formula & case & method & remark & result \\
\hline
wurtzite-structure Al₀.₇₅Sc₀.₂₅N containing 2.08 at.% calcium and 2.08 at.% zirconium relative to total cations & stress-free, Al₃₄Sc₁₂ZrCaN₄₈ SQS supercell, one configuration & r2SCAN+rVV10 & - & effective coordination number of aluminum 4.0; d_mean(Al), bond length 1.904 angstrom; effective coordination number of scandium 4.0; d_mean(Sc), bond length 2.077 angstrom; effective coordination number of calcium 4.0; d_mean(Ca), bond length 2.236 angstrom \\
Hf-substituted Al₀.₆₇Sc₀.₃₃N in the rocksalt structure (cation-site occupancy: 12.5% Hf, 4.17% compensating vacancies) & stress-free, Al₂₄Sc₁₆Hf₆N₄₈ SQS supercell, one configuration & r2SCAN+rVV10 & - & effective coordination number of aluminum 5.7; d_mean(Al), bond length 2.078 angstrom; effective coordination number of scandium 5.9; d_mean(Sc), bond length 2.184 angstrom; effective coordination number of hafnium 5.8; d_mean(Hf), bond length 2.158 angstrom \\
w-Al₀.₆₇Sc₀.₃₃N with Be at 18.8% of the metal sites and charge-balancing vacancies at 6.25% of the N sites & stress-free, Al₂₃Sc₁₆Be₉N₄₅ SQS supercell, one configuration & r2SCAN+rVV10 & - & effective coordination number of aluminum 3.9; d_mean(Al), bond length 1.893 angstrom; effective coordination number of scandium 4.2; d_mean(Sc), bond length 2.102 angstrom; effective coordination number of beryllium 2.9; d_mean(Be), bond length 1.693 angstrom \\
P42/nmc tetragonal ZrO₂, Al on 6.25% of cation sites, compensating O vacancies on 1.56% of O sites & coherent with the (111) plane of the polar phase at +2% biaxial strain, in its own most stable orientation, one SQS supercell (Zr₃₀Al₂O₆₃) & r2SCAN+rVV10 & the tetragonal cell is distorted, and is tetragonal only on average & effective coordination number of aluminum 4.3; d_mean(Al), bond length 1.850 angstrom; effective coordination number of zirconium 6.3; d_mean(Zr), bond length 2.137 angstrom; effective coordination number of oxygen 3.1; d_mean(O), bond length 2.111 angstrom \\
Pca2_1 HfO₂ with 12.5 cat.% Al clustered on adjacent cation sites and compensating V_O on 3.12% of O sites & σ = 0, Hf₂₈Al₄O₆₂ supercell & r2SCAN+rVV10 & - & effective coordination number of aluminum 4.9; d_mean(Al), bond length 1.876 angstrom; effective coordination number of hafnium 6.5; d_mean(Hf), bond length 2.119 angstrom; effective coordination number of oxygen 3.2; d_mean(O), bond length 2.082 angstrom \\
NaCl-type Al₀.₇₅Sc₀.₂₅N with magnesium substituting for 6.25% of the cations and charge-balancing vacancies at 2.08% of the nitrogen positions & stress-free, Al₃₃Sc₁₂Mg₃N₄₇ SQS supercell, one configuration & r2SCAN+rVV10 & - & effective coordination number of aluminum 5.7; d_mean(Al), bond length 2.051 angstrom; effective coordination number of scandium 5.8; d_mean(Sc), bond length 2.157 angstrom; effective coordination number of magnesium 5.5; d_mean(Mg), bond length 2.135 angstrom \\
layered hexagonal (held flat) AlN with Mg on 16.7% of the cation sites and Ta on 8.33% of the cation sites & clamped to the wurtzite phase's (0001) plane at +2% biaxial strain, one quasi-random Al36Mg8Ta4N48 cell & r2SCAN+rVV10 & - & effective coordination number of aluminum 4.0; d_mean(Al), bond length 1.888 angstrom; effective coordination number of magnesium 4.4; d_mean(Mg), bond length 2.020 angstrom; effective coordination number of tantalum 4.4; d_mean(Ta), bond length 1.969 angstrom \\
flat-layered hexagonal phase of AlN, with out-of-plane buckling not allowed & fully relaxed cell & r2SCAN+rVV10 & - & effective coordination number of aluminum 4.7; d_mean(Al), bond length 1.945 angstrom; effective coordination number of nitrogen 4.7; d_mean(N), bond length 1.945 angstrom \\
perovskite phase of LaAlO₃ & (110)-oriented film under -2% biaxial strain, space group Imma & r2SCAN+rVV10 & not checked against measurements & Al effective coordination number 6; maximum Al displacement from the ideal position 0.00 angstrom; maximum O displacement from the ideal position 0.19 angstrom \\
AlN in the flat-layer P6_3/mmc-type hexagonal structure (planarity imposed), with Li on 16.7% and V on 16.7% of cation sites & stress-free, Al₃₂Li₈V₈N₄₈ SQS supercell, one configuration & r2SCAN+rVV10 & an electronic state is unsure & effective coordination number of aluminum 4.5; d_mean(Al), bond length 1.933 angstrom; effective coordination number of lithium 4.8; d_mean(Li), bond length 2.047 angstrom; effective coordination number of vanadium 4.3; d_mean(V), bond length 1.879 angstrom \\
w-Al₀.₇₅Sc₀.₂₅N:Y with Y at 8.33% of cation sites & (0001) film, ε_xx = ε_yy = -3%, single SQS cell (Al₃₂Sc₁₂Y₄N₄₈) & r2SCAN+rVV10 & - & effective coordination number of aluminum 4.0; d_mean(Al), bond length 1.888 angstrom; effective coordination number of yttrium 4.0; d_mean(Y), bond length 2.178 angstrom; effective coordination number of scandium 3.9; d_mean(Sc), bond length 2.060 angstrom \\
AlN in the flat-layer P6_3/mmc-type hexagonal structure (planarity imposed), with Sr on 4.17% and Sn on 4.17% of cation sites & stress-free, Al₄₄Sr₂Sn₂N₄₈ SQS supercell, one configuration & r2SCAN+rVV10 & - & effective coordination number of aluminum 4.5; d_mean(Al), bond length 1.951 angstrom; effective coordination number of strontium 5.0; d_mean(Sr), bond length 2.305 angstrom; effective coordination number of tin 4.8; d_mean(Sn), bond length 2.091 angstrom \\